transition-state theory on r²SCAN+rVV10 run on clean α-quartz SiO2(0001) with siloxane-bridge termination, etch step (*O)3SiF + HF(g) → (*O)2SiF2 + *OH (HF breaking the Si-O back bond; once the site has reacted with 1 HF), 1.44 nm² cell (remark: this method missed its lab check on barriers) finished: log10 of the reaction rate per free site in s⁻¹ from the gas phase at 1 Torr and 25 °C = -10.9, log10 of the reaction rate per free site in s⁻¹ from the gas phase at 1 Torr and 250 °C = -5.2, log10 of the reaction rate per free site in s⁻¹ from the gas phase at 1 Torr and 600 °C = -2.1, base-10 logarithm of the first-order rate constant in s⁻¹ for reaction of the adsorbed reactant at 25 °C = -6.6, base-10 logarithm of the first-order rate constant in s⁻¹ for reaction of the adsorbed reactant at 250 °C = 1.2, base-10 logarithm of the first-order rate constant in s⁻¹ for reaction of the adsorbed reactant at 600 °C = 5.3